First-principles data

strontium bismuth telluride (Sr2Bi2Te5) (P-3m1, no. 164) / r2SCAN+rVV10 / hydrostatic bulk modulus: 31.9 GPa
KYBeTe3 (Cmcm) / r2SCAN+rVV10 / principal component of the electric field gradient at the potassium site: 0.33 ×10²¹ V/m² / (Vxx − Vyy)/Vzz at the K site: 0.37 / K quadrupolar coupling constant CQ (absolute value): 0.483 MHz / max. NQR freq. (K): 0.247 MHz / principal component of the electric field gradient at the yttrium site: 3.37 ×10²¹ V/m² / (Vxx − Vyy)/Vzz at the Y site: 0.40
rubidium scandium indium bromide (Rb2ScInBr6) (R-3, no. 148) / r2SCAN+rVV10 / Br 4p electron count per atom (filled states): 5.5 / band center ε_4p − E_VBM of occupied Br states: -2.39 eV
MgV2(PO4)2(OH)2 (P-1, no. 2) / r2SCAN+U / mean Bader atomic volume of magnesium: 4.6 Å3 / mean Bader atomic volume of vanadium: 8.0 Å3 / mean Bader atomic volume of hydrogen: 1.9 Å3 / mean Bader atomic volume of phosphorus: 2.8 Å3 / mean Bader atomic volume of oxygen: 14.7 Å3
Zr-Ni-Bi compound Zr3NiBi (P21/m, no. 11) / r²SCAN / Zr-4d N(EF) per eV per Zr atom: 0.76 / Ni-3d N(EF) per eV per Ni atom: 0.33 / Bi-6s N(EF) per eV per Bi atom: 0.017 / Bi-6p N(EF) per eV per Bi atom: 0.12
V-Pd-Cu compound VPd6Cu5 (Cmmm, no. 65) / r²SCAN / average volume per atom: 13.4 Å^3/atom
Ag2Nb3TeS6 (Amm2, no. 38) / r²SCAN / average net Bader charge per Ag atom: 0.37 e / average net Bader charge per Nb atom: 1.58 e / average net Bader charge per Te atom: 0.13 e / average net Bader charge per S atom: -0.94 e
SnPO4 (P21/c, no. 14) / r2SCAN shifted to the HSE06 gap / absorption threshold for vertical transitions at α = 1 μm⁻¹: 4.97 eV / calculated blueshift of the absorption onset from the bandgap: 0.18 eV / absorption threshold for vertical transitions at α = 10 μm⁻¹: 5.43 eV / direct-transition absorption coefficient α(589 nm): 0.00 per μm / η_max of an ideal 0.5 μm thick solar cell (direct transitions only): 0.0 %
MnPtPuO6 (C2/c) / r2SCAN+U / energy above the convex hull: 192 meV/atom / density: 9.25 g/cm^3
copper palladium selenide (CuPdSe2) (Pmna, no. 53) / r²SCAN / calculated band gap: 0.00 eV
Co-Pd-Al compound Co3PdAl4 (P4/mmm, no. 123) / r²SCAN / first-neighbor distance r(Co–Al): 2.45 Å / first-neighbor distance r(Pd–Al): 2.63 Å
Ti-Nb-Ni compound TiNbNi (Fddd, no. 70) / r²SCAN / volume magnetization μ0M: 0.053 T / spin polarization P at the Fermi energy: -15 %
Ir-In compound IrIn2 (Fddd, no. 70) / r²SCAN / Ir-5d N(EF) per eV per Ir atom: 0.60 / In-5s N(EF) per eV per In atom: 0.092 / In-5p N(EF) per eV per In atom: 0.31
Fe4Au (I4/m) / r²SCAN / Fe local moment: 2.96 μB / Au local moment: 0.14 μB
platinum germanide (Pt2Ge) (P4/nmm, no. 129) / r²SCAN / electronic DOS at the Fermi energy: 0.16 per eV per atom
yttrium niobium silicide (Y2Nb3Si4) (P41212, no. 92) / r²SCAN / principal component of the electric field gradient at the yttrium site: 3.19 ×10²¹ V/m² / (Vxx − Vyy)/Vzz at the Y site: 0.85